| Compound | Symmetry | System | Functional | Remark | Result |
|---|---|---|---|---|---|
| amorphous oxide with a metal composition of In:Ga:Zn = 10:1:1 | - | In atom (bonded to 5 O; to 6 O without the defect; 2.37 Å from the defect) at an O vacancy holding one H (charge -1; as H on metal; the missing O was bonded to 3 In; nearest metals In at 2.1 Å, In at 2.2 Å, In at 2.4 Å, Ga at 2.9 Å and In at 3.5 Å) | HSE06 on r2SCAN geometries | such values missed their lab check, which had only other elements; a learned potential made the glass; it may ionize in a larger cell; metals trap two of the electrons, and in HSE06 such forms are almost never as stable as charge +1; includes a lasting rearrangement of the glass; the sign means little, as η is near 1 | quadrupole coupling C_Q of ¹¹⁵In 192 MHz |
| O vacancy close to the o-Hf0.5Zr0.5O2(100)/a-SiO2 heterointerface | - | interface 1, depth 0.6 Å into a-SiO2, CN(Hf) = 1, CN(Si) = 1 | HSE06 hybrid DFT | one site in one model | net spin moment (charge state +1) 1 μB; shortest distance across the vacancy, Si-Hf (charge state +1) 4.12 Å; largest Hirshfeld spin of one atom, on Si (charge state +1) 0.58 μB |
| amorphous InGaZnO4 bearing 6.9 OH groups per square nanometer | - | surface O atom (bonded to Ga, and to Hf of the adsorbate; 0.4 Å below the adsorbate-free surface's top heavy atom) beside the adsorbed product of the step O-H* + HfCl4 → O-HfCl3* + HCl, coverage 0.86 × 10¹⁴ cm⁻² | HSE06 ΔSCF on r2SCAN+rVV10 geometries | its lab check passed, but had no case like this; one small patch, and a learned potential made the glass; the surface is metastable, as it has a lower form; the product may have lower forms | core-level O 1s binding energy (from the vacuum level of the adsorbate-free surface, calibrated to one measured line) 535.66 eV; core-level O 1s binding-energy shift (relative to the substrate's own line) 1.13 eV |
| CoSi | P213 | freestanding 1.24-nm-thick (110)-oriented thin film, 24-atomic-layer slab, Si-terminated on both sides, each cut 0.58 Å above the next Co/Si layer, transport along [1-10] at 300 K | r2SCAN meta-GGA | not checked against measurements; magnetic here, unlike the bulk, perhaps spuriously; functionals differ widely on its moments | ballistic conductance per width (Fermi level shifted by -0.2 eV) 3.72 G₀/nm; ballistic conductance per width (Fermi level shifted by -0.1 eV) 2.75 G₀/nm; ballistic conductance per width (Fermi level shifted by +0.1 eV) 2.21 G₀/nm; ballistic conductance per width (Fermi level shifted by +0.2 eV) 3.04 G₀/nm |
| dissociative electron attachment to gas-phase SiH2Cl2 yielding SiH2Cl⁻ + Cl | - | - | B2GP-PLYP-D3(BJ)//ωB97X-D3(BJ) | not checked against measurements | thermochemical threshold energy at 0 K 2.91 eV |
| Ag2CdMg | Fm-3m | (001) single crystal, transport along [110], fully diffuse surface scattering (p = 0) | r2SCAN + a Boltzmann size-effect model | not checked against measurements; its bulk resistivity comes from a calculation that missed its lab check | square-wire resistivity at 295 K (5 nm wide) 25.1 μΩ cm; square-wire resistivity at 295 K (10 nm wide) 14.6 μΩ cm; square-wire resistivity at 295 K (20 nm wide) 9.27 μΩ cm |
| Si | Fd-3m | shear plane (001), shear direction [110], remaining stresses zero | RPBE | - | true shear stress (at 1.4% shear strain) 1.04 GPa; true shear stress (at 3.5% shear strain) 2.59 GPa; true shear stress (at 7% shear strain) 5.15 GPa; true shear stress (at 10.5% shear strain) 7.56 GPa; true shear stress (at 14% shear strain) 9.79 GPa; true shear stress (at 17.5% shear strain) 11.6 GPa |
| α-cristobalite SiO2(101) with 4.9 single silanols per nm² | - | band of the O-H stretch of OH bonded to Si (one mode per cell) at the reacting site after the step O-HfCl3* + NH3 → O-HfCl2(NH2)* + HCl (earlier: HfCl4 binds at O-H and loses Cl as HCl), 1.6 nm² cell | r2SCAN+rVV10 | not checked against measurements; the product may have lower forms | infrared intensity (per cell, field normal to the surface) 6.1 km/mol |
| bixbyite O3Y2 | - | Si incorporated on the Y sublattice, charge state +1, C2 symmetry | HSE06 at r2SCAN's lattice | - | mean distance from Si to 4 O neighbours (for the defect's Si) 1.686 Å |
| gas-phase dissociative electron attachment e⁻ + AlEtCl2 → AlCl2 + C2H5⁻ | - | - | ωB97M-V//ωB97X-D3(BJ) | not checked against measurements | thermochemical threshold energy at 0 K 3.66 eV |
| GeSi3 | P-4m2 | Sc incorporated on the Ge sublattice, atomically ordered alloy | DD-RSH-CAM | less sure for a partly filled d or f shell; a charge may not be stable; this method missed its lab check | transition level above valence band (+1/0) 0.19 eV; transition level below conduction band (+1/0) 0.71 eV; transition level above valence band (0/-1) 0.27 eV; transition level below conduction band (0/-1) 0.62 eV |
| 4H-SiC | P63mc | Mo on C's site, on the 2b site with 4 Si neighbours at a mean 1.88 Å, with the pure elements as reservoirs | r2SCAN with HSE06 band edges | not converged with the cell's size; not checked against measurements | formation energy with Fermi level in mid gap 8.11 eV; most stable charge with Fermi level in mid gap 1 e |
| B–O bond cleavage in B(OH)2-OB(OH)2 (a cluster model of B2O3) by HF2⁻ in aqueous solution | - | 3 added explicit waters, c(etchant) = 1 mol/L, along the associative path | ωB97M-V/C-PCM//B3LYP-D4 | this method missed its lab check | Gibbs energy barrier at 25 °C (largest rise from the reactants or any minimum reached first) 57.5 kJ/mol; log10 of the Eyring rate per bond in s⁻¹ (25 °C, 1 mol/L of etchant) 2.7 |
| bare α-Al2O3(0001) | - | C atom (bonded to H and 2 C) of intact adsorbed hexafluoroacetylacetone (enol), coverage 0.73 per nm² | r2SCAN+rVV10 | at best metastable, as a reacted form is lower; a bond of the surface opens | bond length C-H 1.08 Å; shortest bond length C-C 1.34 Å; longest bond length C-C 1.50 Å; height above the adsorbate-free surface's top heavy atom 2.2 Å |
| amorphous oxide with a metal composition of In:Ga:Zn = 2:3:1 | - | Zn atom (bonded to 4 O; 3.73 Å from the defect) at an O vacancy holding one H (charge -1; as H on metal; the missing O was bonded to 1 In and 2 Ga; nearest metals Ga at 1.8 Å, Ga at 1.8 Å, In at 2.1 Å, Ga at 3.6 Å and Ga at 3.6 Å) | r2SCAN meta-GGA | such values missed their lab check; a learned potential made the glass; it may ionize in a larger cell; metals trap two of the electrons, and in HSE06 such forms are almost never as stable as charge +1 | quadrupole coupling C_Q of ⁶⁷Zn 21.2 MHz; field-gradient asymmetry η 0.45 |
| InP | F-43m | periodically ordered alloy containing 1 Ga_In per 8 In lattice sites, neutral In7GaP8 supercell, space group F-43m, (111)[11-2] shear, all other stress components relaxed | r2SCAN meta-GGA | - | strain energy (at 1.4% shear strain) 0.4 meV/atom; strain energy (at 3.5% shear strain) 2.7 meV/atom; strain energy (at 7% shear strain) 10.2 meV/atom; strain energy (at 10.5% shear strain) 22.1 meV/atom; strain energy (at 14% shear strain) 37.7 meV/atom; strain energy (at 17.5% shear strain) 56.5 meV/atom |